DFT (r2SCAN) gives LiMgSc8Au2Zn4 in P2/m, monoclinic a mean bond length between the Au site and its 8 nearest neighbours of 2.892 angstrom.